Relaxed structures from a DFT study of AlH(N(CH3)2) adsorbed on Al/Cu-terminated θ-CuAl2(101)

They can include metastable forms and reference structures, such as a clean host or a free molecule. Learned potentials proposed many of the starting structures, and made any amorphous part.

A slab (Al49C2Cu24H7N), relaxed in rev-vdW-DF2 with the first 30 atoms held:
83
Lattice="12.0884 0 0 -3.0221 11.6434 0 0 0 22.5" pbc="T T F"
Al 3.979 2.763 6
Al 10.023 2.763 6
Al 0.957 6.644 6
Al 7.001 6.644 6
Al -2.065 10.525 6
Al 3.979 10.525 6
Cu 0 1.254 6.348
Cu 6.044 1.254 6.348
Cu 3.022 5.135 6.348
Cu 9.066 5.135 6.348
Cu 0 9.016 6.348
Cu 6.044 9.016 6.348
Al 0.957 3.626 6.696
Al 7.001 3.626 6.696
Al 3.979 7.507 6.696
Al 10.023 7.507 6.696
Al 0.957 11.388 6.696
Al 7.001 11.388 6.696
Al 2.065 1.235 7.896
Al 8.11 1.235 7.896
Al -0.957 5.116 7.896
Al 5.088 5.116 7.896
Al 2.065 8.997 7.896
Al 8.11 8.997 7.896
Cu 3.022 3.607 8.244
Cu 9.066 3.607 8.244
Cu 0 7.488 8.244
Cu 6.044 7.488 8.244
Cu 3.022 11.369 8.244
Cu 9.066 11.369 8.244
Al 5.067 2.081 8.583
Al 11.121 2.087 8.586
Al 2.05 5.948 8.596
Al 8.079 5.954 8.586
Al -0.989 9.844 8.592
Al 5.078 9.857 8.592
Al 7.019 3.554 9.722
Al 10.032 7.444 9.736
Al 3.957 7.461 9.722
Al 0.974 3.563 9.765
Al 0.964 11.331 9.752
Al 7.025 11.343 9.764
Cu 3.016 2.044 10.143
Cu 9.062 2.038 10.149
Cu 0.012 5.925 10.14
Cu 2.992 9.817 10.126
Cu 6.018 5.955 10.191
Cu 9.038 9.807 10.168
Al 7.008 8.287 10.43
Al 0.963 0.497 10.518
Al 7.003 0.51 10.496
Al 3.98 4.411 10.544
Al 10.084 4.354 10.508
Al 0.975 8.256 10.502
Al 5.043 1.998 11.649
Al 8.127 5.842 11.57
Al -0.992 9.754 11.631
Al 5.006 9.773 11.619
Al 11.107 2.004 11.651
Al 2.096 5.92 11.697
Cu 3.048 0.42 12.03
Cu 9.095 0.42 12.032
Cu 0.064 4.326 12.046
Cu 6.094 4.297 11.96
Cu 3.037 8.204 12.003
Cu 9.104 8.157 12.017
Al 1.693 2.53 12.335
Al 7.707 2.503 12.33
Al -1.246 6.454 12.33
Al 7.661 10.223 12.345
Al 5.07 6.897 12.367
Al 1.664 10.272 12.351
Al 7.742 7.934 13.955
N 5.918 7.17 14.157
H 6.545 5.133 14.348
H 5.08 9.115 14.486
C 5.998 5.895 14.926
C 5.157 8.143 14.995
H 4.986 5.509 15.136
H 4.135 7.775 15.186
H 8.293 7.838 15.456
H 6.522 6.057 15.883
H 5.669 8.286 15.962

A slab (Al49C2Cu24H7N), relaxed in rev-vdW-DF2 with the first 30 atoms held:
83
Lattice="12.0884 0 0 -3.0221 11.6434 0 0 0 22.5" pbc="T T F"
Al 3.979 2.763 6
Al 10.023 2.763 6
Al 0.957 6.644 6
Al 7.001 6.644 6
Al -2.065 10.525 6
Al 3.979 10.525 6
Cu 0 1.254 6.348
Cu 6.044 1.254 6.348
Cu 3.022 5.135 6.348
Cu 9.066 5.135 6.348
Cu 0 9.016 6.348
Cu 6.044 9.016 6.348
Al 0.957 3.626 6.696
Al 7.001 3.626 6.696
Al 3.979 7.507 6.696
Al 10.023 7.507 6.696
Al 0.957 11.388 6.696
Al 7.001 11.388 6.696
Al 2.065 1.235 7.896
Al 8.11 1.235 7.896
Al -0.957 5.116 7.896
Al 5.088 5.116 7.896
Al 2.065 8.997 7.896
Al 8.11 8.997 7.896
Cu 3.022 3.607 8.244
Cu 9.066 3.607 8.244
Cu 0 7.488 8.244
Cu 6.044 7.488 8.244
Cu 3.022 11.369 8.244
Cu 9.066 11.369 8.244
Al 5.074 2.084 8.592
Al 11.1 2.075 8.567
Al 2.027 5.956 8.587
Al 8.107 5.963 8.605
Al 5.064 9.846 8.582
Al -0.963 9.856 8.578
Al 0.974 3.538 9.706
Al 3.985 7.442 9.745
Al 10.033 7.49 9.746
Al 7.009 11.341 9.743
Al 7.014 3.557 9.766
Al 0.98 11.325 9.767
Cu 3.014 2.026 10.141
Cu 6.027 5.923 10.145
Cu 3.015 9.797 10.139
Cu 9.042 9.816 10.12
Cu 9.045 2.028 10.152
Cu -0.034 5.939 10.191
Al 0.969 0.472 10.513
Al 7.004 0.485 10.506
Al 4.015 4.343 10.498
Al 10.025 4.329 10.507
Al 0.968 8.263 10.493
Al 6.977 8.284 10.472
Al 11.086 1.95 11.643
Al 2.049 5.847 11.577
Al 8.048 5.887 11.618
Al -1.01 9.762 11.635
Al 5.043 1.99 11.661
Al 5.016 9.755 11.664
Cu 0.049 4.225 11.936
Cu 3.055 0.412 12.037
Cu 9.074 0.411 12.041
Cu 6.075 4.304 12.04
Cu 3.037 8.169 12.022
Cu 9.021 8.219 11.987
Al 1.672 2.479 12.337
Al 7.692 2.494 12.349
Al -1.409 6.337 12.278
Al 4.678 6.382 12.337
Al 1.672 10.259 12.348
Al 7.672 10.258 12.336
Al -1.933 8.545 14.023
H 0.873 7.422 14.089
N -1.141 6.734 14.201
H 0.691 5.759 14.715
H 9.079 5.837 14.71
C 0.247 6.769 14.717
H 10.51 4.829 15.067
C 10.119 5.86 15.071
H -1.863 9.259 15.451
H 0.257 7.16 15.75
H 10.126 6.236 16.108

A slab (Al49C2Cu24H7N), relaxed in rev-vdW-DF2 with the first 30 atoms held:
83
Lattice="12.0884 0 0 -3.0221 11.6434 0 0 0 22.5" pbc="T T F"
Al 3.979 2.763 6
Al 10.023 2.763 6
Al 0.957 6.644 6
Al 7.001 6.644 6
Al -2.065 10.525 6
Al 3.979 10.525 6
Cu 0 1.254 6.348
Cu 6.044 1.254 6.348
Cu 3.022 5.135 6.348
Cu 9.066 5.135 6.348
Cu 0 9.016 6.348
Cu 6.044 9.016 6.348
Al 0.957 3.626 6.696
Al 7.001 3.626 6.696
Al 3.979 7.507 6.696
Al 10.023 7.507 6.696
Al 0.957 11.388 6.696
Al 7.001 11.388 6.696
Al 2.065 1.235 7.896
Al 8.11 1.235 7.896
Al -0.957 5.116 7.896
Al 5.088 5.116 7.896
Al 2.065 8.997 7.896
Al 8.11 8.997 7.896
Cu 3.022 3.607 8.244
Cu 9.066 3.607 8.244
Cu 0 7.488 8.244
Cu 6.044 7.488 8.244
Cu 3.022 11.369 8.244
Cu 9.066 11.369 8.244
Al 5.054 2.081 8.601
Al 11.111 2.076 8.596
Al 2.06 5.975 8.592
Al 8.083 5.957 8.593
Al -0.98 9.839 8.571
Al 5.093 9.844 8.613
Al 0.958 3.596 9.73
Al 10.031 7.455 9.733
Al 0.971 11.318 9.72
Al 7.003 3.562 9.765
Al 4.005 7.442 9.774
Al 7.015 11.329 9.798
Cu 9.035 2.051 10.14
Cu -0.017 5.933 10.136
Cu 6.037 5.925 10.146
Cu 3.036 9.791 10.13
Cu 2.976 2.064 10.224
Cu 9.052 9.82 10.151
Al 0.97 0.525 10.438
Al 7.033 0.48 10.506
Al 3.986 4.388 10.516
Al 9.996 4.427 10.487
Al 1.007 8.225 10.517
Al 7.014 8.296 10.552
Al 5.06 1.973 11.624
Al 11.051 2.04 11.596
Al -0.984 9.726 11.61
Al 2.007 5.842 11.7
Al 8.048 5.906 11.677
Al 5.096 9.786 11.69
Cu 3.062 0.344 11.969
Cu 9.112 0.422 12.042
Cu -0.005 4.321 11.992
Cu 6.072 4.297 12.039
Cu 3.067 8.184 12.043
Cu 9.107 8.204 12.005
Al -1.35 6.415 12.344
Al 4.699 6.389 12.348
Al 1.78 10.333 12.313
Al 1.557 2.497 12.428
Al 7.706 2.492 12.366
Al 8.266 10.843 12.401
Al -1.593 11.532 13.867
N 1.481 1.845 14.296
H 3.604 1.867 14.507
H 11.458 2.003 14.562
C 2.708 2.183 15.063
C 0.299 2.274 15.084
H 2.769 3.271 15.239
H 0.303 3.366 15.235
H -1.257 10.79 15.251
H 2.704 1.666 16.038
H 0.307 1.778 16.07

A slab (Al49C2Cu24H7N), relaxed in rev-vdW-DF2 with the first 30 atoms held:
83
Lattice="12.0884 0 0 -3.0221 11.6434 0 0 0 22.5" pbc="T T F"
Al 3.979 2.763 6
Al 10.023 2.763 6
Al 0.957 6.644 6
Al 7.001 6.644 6
Al -2.065 10.525 6
Al 3.979 10.525 6
Cu 0 1.254 6.348
Cu 6.044 1.254 6.348
Cu 3.022 5.135 6.348
Cu 9.066 5.135 6.348
Cu 0 9.016 6.348
Cu 6.044 9.016 6.348
Al 0.957 3.626 6.696
Al 7.001 3.626 6.696
Al 3.979 7.507 6.696
Al 10.023 7.507 6.696
Al 0.957 11.388 6.696
Al 7.001 11.388 6.696
Al 2.065 1.235 7.896
Al 8.11 1.235 7.896
Al -0.957 5.116 7.896
Al 5.088 5.116 7.896
Al 2.065 8.997 7.896
Al 8.11 8.997 7.896
Cu 3.022 3.607 8.244
Cu 9.066 3.607 8.244
Cu 0 7.488 8.244
Cu 6.044 7.488 8.244
Cu 3.022 11.369 8.244
Cu 9.066 11.369 8.244
Al 5.079 2.076 8.605
Al 11.095 2.071 8.581
Al 2.046 5.965 8.594
Al 8.083 5.956 8.597
Al 5.056 9.835 8.575
Al -0.958 9.864 8.576
Al 0.98 3.556 9.741
Al 10.008 7.479 9.705
Al 7.012 11.316 9.712
Al 7.003 3.571 9.768
Al 3.991 7.452 9.758
Al 0.977 11.326 9.764
Cu 3.023 2.03 10.145
Cu 6.014 5.926 10.135
Cu 9.065 9.808 10.131
Cu 9.03 2.074 10.2
Cu -0.022 5.937 10.182
Cu 3.01 9.804 10.151
Al 10.054 4.441 10.374
Al 1.016 0.449 10.514
Al 6.982 0.498 10.514
Al 3.971 4.372 10.496
Al 0.972 8.282 10.488
Al 6.99 8.284 10.487
Al 11.126 1.939 11.569
Al 8.03 5.928 11.632
Al 5.031 2.004 11.71
Al 2.021 5.879 11.658
Al -1.008 9.734 11.698
Al 5.032 9.738 11.659
Cu 9.079 0.379 11.948
Cu 0.036 4.252 12.006
Cu 6.03 4.309 11.992
Cu 3.038 8.179 12.038
Cu 9.051 8.212 11.999
Cu 3.054 0.403 12.05
Al 1.724 2.514 12.338
Al 4.673 6.385 12.346
Al 7.707 10.281 12.324
Al 7.654 2.492 12.417
Al -1.146 6.75 12.356
Al 1.683 10.277 12.352
Al 9.872 4.255 13.011
H 10.269 5.669 13.843
N 8.671 3.15 14.075
H 9.966 1.458 14.24
H 7.286 4.739 14.428
C 9.355 2.107 14.884
C 7.828 3.966 14.992
H 8.609 1.477 15.395
H 7.086 3.321 15.492
H 10.005 2.57 15.646
H 8.451 4.452 15.761

A slab (Al49C2Cu24H7N), relaxed in rev-vdW-DF2 with the first 30 atoms held:
83
Lattice="12.0884 0 0 -3.0221 11.6434 0 0 0 22.5" pbc="T T F"
Al 3.979 2.763 6
Al 10.023 2.763 6
Al 0.957 6.644 6
Al 7.001 6.644 6
Al -2.065 10.525 6
Al 3.979 10.525 6
Cu 0 1.254 6.348
Cu 6.044 1.254 6.348
Cu 3.022 5.135 6.348
Cu 9.066 5.135 6.348
Cu 0 9.016 6.348
Cu 6.044 9.016 6.348
Al 0.957 3.626 6.696
Al 7.001 3.626 6.696
Al 3.979 7.507 6.696
Al 10.023 7.507 6.696
Al 0.957 11.388 6.696
Al 7.001 11.388 6.696
Al 2.065 1.235 7.896
Al 8.11 1.235 7.896
Al -0.957 5.116 7.896
Al 5.088 5.116 7.896
Al 2.065 8.997 7.896
Al 8.11 8.997 7.896
Cu 3.022 3.607 8.244
Cu 9.066 3.607 8.244
Cu 0 7.488 8.244
Cu 6.044 7.488 8.244
Cu 3.022 11.369 8.244
Cu 9.066 11.369 8.244
Al 5.08 2.081 8.613
Al 11.109 2.084 8.588
Al 8.075 5.946 8.585
Al 2.042 5.958 8.604
Al -0.972 9.858 8.586
Al 5.061 9.852 8.579
Al 9.993 7.451 9.732
Al 7.009 11.322 9.735
Al 0.98 3.57 9.797
Al 7.018 3.573 9.784
Al 3.988 7.464 9.757
Al 0.969 11.344 9.752
Cu 5.998 5.932 10.135
Cu 3.016 9.819 10.149
Cu 9.061 9.818 10.143
Cu 3.018 2.048 10.161
Cu 9.033 2.061 10.179
Cu -0.017 5.923 10.175
Al 10.084 4.393 10.394
Al 1.001 8.316 10.449
Al 1.035 0.474 10.472
Al 6.984 0.527 10.523
Al 3.972 4.366 10.512
Al 6.991 8.299 10.495
Al 11.136 1.939 11.512
Al 8.026 5.972 11.585
Al 5.076 2.014 11.712
Al 2.035 5.908 11.651
Al -0.989 9.826 11.666
Al 5.042 9.767 11.659
Cu 9.072 0.422 11.986
Cu 6.051 4.311 11.998
Cu 3.05 8.206 12.041
Cu 9.074 8.232 12.038
Cu 3.078 0.43 12.059
Cu 0.008 4.313 12.138
Al -0.835 7.111 12.236
Al 4.688 6.406 12.342
Al 7.699 10.305 12.335
Al 1.675 2.474 12.355
Al 7.818 2.614 12.441
Al 1.755 10.355 12.357
Al 9.841 4.739 13.044
H -0.628 4.501 13.669
N 8.802 3.435 14.062
H 10.352 1.968 14.194
H 7.195 4.791 14.455
C 9.63 2.481 14.845
C 7.832 4.075 14.995
H 8.99 1.715 15.313
H 7.181 3.309 15.448
H 10.185 3.01 15.637
H 8.364 4.604 15.803
